Q: What does r2SCAN+rVV10 with dielectric-dependent hybrid r2SCAN band edges give for tetragonal ZnSiAs2(110) grown on cubic ZnSe(110) (remark: not checked against measurements)?
A: The valence band discontinuity ΔEv (positive if higher in ZnSiAs2) is 1.05 eV and the conduction band discontinuity ΔEc (positive if higher in ZnSiAs2) is 0.08 eV.

Task: estimate the r2SCAN+rVV10 with HSE06 band edges result for InSe(0001) [P63/mmc] grown on hexagonal Li3N(10-10).
Answer: valence band discontinuity ΔEv (positive if higher in InSe) -0.85 eV and conduction band discontinuity ΔEc (positive if higher in InSe) -1.74 eV